First-principles data

Within HSE, ScTlS2 [P63/mmc] (wavelength: 248) is found to have a n(248 nm, HSE06) of 2.75 and a birefringence at 248 nm from the HSE06 band structure of 0.177.